Computed values

rev-vdW-DF2 predicts that the elementary step CHNH* + * → CH* + NH* on Co(0001) (remark: not checked against measurements) has a Δ_rE for separately adsorbed species of -0.45 eV. r2SCAN+rVV10 on rescaled rev-vdW-DF2 geometries predicts that Ru(10-11) with one Ru atom 0.3 Å below the surface replaced by Mo (remark: the same calculation in rev-vdW-DF2 missed its lab check on pure metals) has a substitution energy E_sub (Mo on the Ru site, elemental solid reference states) of -0.10 eV and a segregation energy ΔE_seg referenced to a like site 4.4 Å beneath the surface (negative values favour this site) of 0.15 eV.